First-principles data

Crystal	Symmetry	System	Functional	Remark	Highest zone-center phonon frequency [cm-1]
LaTiAu2Zn	I-4m2	-	DFT (PBEsol)	without LO-TO splitting	215
B33 NiTi	Cmcm	-1% (001) biaxial strain	DFT (PBEsol)	without LO-TO splitting	258